DFT results

At the r2SCAN level, N at the coincidence interface of Ru(0001) with N-terminated WC-type TaN(0001) (energetically preferred interstitial site, solute coverage of one atom per 1.01 nm², surface unit cells matched 16:13, relative rotation 13.9°, 2.2% and 2.2% strain on TaN) (remark: not checked against measurements; an idealized interface, with no sites tried inside the TaN) shows an impurity segregation energy, bulk Ru interstitial site as zero (negative = exothermic segregation) of -0.41 eV.
According to PBEsol, C-segregated Ru(0001)/α-quartz SiO₂(0001) coincidence interface, O-terminated (Γ = 1/0.82 atoms/nm², 13:4 interface supercell, twisted by 13.9°, SiO₂ lattice strained -0.9% and -0.9%) (remark: not checked against measurements; an idealized interface, with no sites tried inside the SiO2) has a solute trapping energy at the most stable trap site relative to an interstitial site in bulk Ru, negative if trapped of -1.10 eV.